Crystal	Space group	Case	Theory	Remark	Total magnetic moment per cell [Bohr magnetons]	Largest on-site spin moment [Bohr magnetons]
Al1 Ga6 In1 N8	#111	neutral missing N atom (next to 1 Al and 3 Ga), 32-atom cell	DFT-PBEsol	doubtful	0.328	0.038
Al$_{4}$ZnMnTe$_{8}$	P1, #1	neutral V$_{Al}$ defect (site 2 of 2), 28-atom cell	DFT-PBEsol	-	7	3.802
InSc$_{2}$YN$_{4}$	I$\bar{4}$m2, #119	neutral V$_{N}$ defect (next to 1 In, 3 Sc and 2 Y), 32-atom cell	DFT-PBEsol	doubtful	0.109	0.006
CdI2-type anhydrous magnesium chloride	-	S$_{Cl}$ defect, under +1% of biaxial strain in the (0001) plane, 1 in 36	r²SCAN+D3(BJ)	-	1	0.576